Computed values

| compound | space group | system | theory | remark | result |
|---|---|---|---|---|---|
| hydroxylated anatase TiO2(001), with 4.7 terminal OH per nm² | - | surface Ti atom (bonded to 5 O, and to O of the adsorbate; 1.5 Å below the adsorbate-free surface's top heavy atom) beside intact adsorbed BuPO3H2, coverage 0.78 per nm² | HSE06 ΔSCF on r2SCAN+rVV10 geometries | its lab check passed, but had no case like this; the real surface's full reconstruction is left out; less sure for a transition metal in a compound | Ti 2p3/2 chemical shift referenced to the substrate's own Ti 2p3/2 line 0.15 eV |
| wurtzite ZnO | P63mc | substitutional Te impurity at the O site (Te(O)), most stable configuration of each charge state | DD-r2SCAN | not checked against measurements | (+/0) charge transition level above the VBM 1.29 eV; pressure coefficient of the (+1/0) transition level relative to the valence band maximum -6 meV/GPa; rate of change with pressure of E_C − E_T for the (+1/0) level 22 meV/GPa |
| TiAlN2 | I41/amd | I trapped at a vacancy of N, I next to 3 Al and 3 Ti and 10 N, including the vacancy's formation, I taken from HI with release of H2, removed N referred to the pure element | RPBE on rescaled r2SCAN geometries | not checked against measurements; the small cell strains the trapped impurity, raising its energy | solution energy without ZPE correction 11.48 eV; impurity solution energy after r2SCAN zero-point correction 11.52 eV |
| Ga atom inserted into amorphous Ni50Zr50 | - | optimized from starting points in the largest free-volume pockets, avg. over sites | r2SCAN | not checked against measurements; a learned potential made the glass | formation energy in the Ga-rich limit (bulk Ga reference) -0.74 eV; saddle-point solution energy of the lowest-barrier hop vs. bulk Ga 0.00 eV |
| gas-phase ion-pair formation e⁻ + LaCl2(OEt) → LaCl(OEt)⁺ + Cl⁻ + e⁻ | - | - | B2GP-PLYP-D3(BJ)//ωB97X-D3(BJ) | not checked against measurements | thermochemical reaction threshold ΔE(0 K) 7.02 eV |
| near-interface Si dangling bond with two Si neighbours and one O neighbour in Al:HfO2/SiO2/Si(001) | - | 0.4 Å into the Si from interface 4, the lower (001) face of Si against SiO2, total charge 0, reaction: Si• + H2 → Si-H + H | HISS | one path at one site in one model; the released atom ends up bonded, not free; an end point may not be fully relaxed; the same calculation in HSE06 missed its lab check | reverse barrier 0.97 eV |
| W5Si3 | I4/mcm | W5Si3-type structure, in shear on (010) along [001], other stresses relaxed | r2SCAN | - | change in volume when sheared to 21% strain 2.1 %; change in volume when sheared to 22.6% strain 2.3 %; change in volume when sheared to 24.5% strain 2.7 %; change in volume when sheared to 28% strain 3.4 % |
| a-InZnO (In:Zn = 1:1) | - | O atom (neighbours Zn at 1.97 Å (which has 4 O), In at 2.11 Å (5 O), In at 2.18 Å (6 O), In at 2.61 Å (4 O); 2.88 Å from the defect) at an O vacancy with one H 2.0 Å away (charge -1; as H on metal; the missing O was bonded to 1 In and 3 Zn; the metals nearest to the vacant site are In at 1.6 Å, Zn at 1.9 Å, Zn at 2.1 Å, Zn at 2.6 Å and Zn at 3.3 Å) | LAK on r2SCAN geometries | such values missed their lab check; a learned potential made the glass; it may ionize in a larger cell; metals trap two of the electrons, and in HSE06 such forms are almost never as stable as charge +1 | ¹⁷O QCC (C_Q) -2.11 MHz; EFG asymmetry parameter η 0.87 |
| Ti_Mo with an adjacent Te vacancy in freestanding single-layer 2H-MoTe2 | - | - | r2SCAN+rVV10 | such values missed their lab check | (0/−) charge transition level above the VBM 0.68 eV; (0/−) charge transition level below the CBM 0.49 eV |
| amorphous-phase Ga2O3 | - | O atom (bonded to 3 Ga at 1.84 to 1.93 Å) (the lower in coupling of 2 such), pristine structure from quench run 7 | r2SCAN with semicore states | such values missed their lab check; a learned potential made the glass | ¹⁷O QCC (C_Q) 5.37 MHz |
| m-ZrO2 | - | substitutional C impurity at the O site next to a substitutional C impurity at the O site (C(O)–C(O)), charge -1, spin 1/2, on the O site with 4 Zr at a mean 2.21 Å and the O site with 3 Zr at a mean 2.09 Å, about C1 symmetry, nucleus: Zr with 6 O at 2.03 to 2.51 Å and 1 C at 2.26 Å, 2.26 Å from the atom with the most spin | PBEsol on HSE06 geometries | this charge is never the stable one | Voronoi spin population of the atom 0.101 electrons |
| amorphous In-Zn oxide (In:Zn = 1:2) | - | O atom (neighbours Zn at 1.84 Å (which has 3 O), Zn at 1.89 Å (4 O), In at 2.02 Å (5 O); 3.56 Å from the defect) at an O vacancy (charge 0; the missing O was bonded to 1 In and 3 Zn; nearest metals Zn at 1.7 Å, In at 2.4 Å, Zn at 2.4 Å, Zn at 2.7 Å and Zn at 3.0 Å) | LAK ΔSCF on r2SCAN geometries | not checked against measurements; a learned potential made the glass | O 1s XPS binding energy shift vs. the mean over O atoms in the defect-free film 0.04 eV |